{"compound": "AlCuS2", "space_group": "#166", "method": "LDA", "calculated energy band gap [eV]": 2.01, "experimental value": "AlCuS2 (chalcopyrite, I-42d): band gap 3.5 eV"}
{"compound": "CrIr7", "space_group": "#225", "system": "(111)-plane biaxial strain: +1.5%", "method": "PBEsol+DMFT", "calculated energy band gap [eV]": 0.00}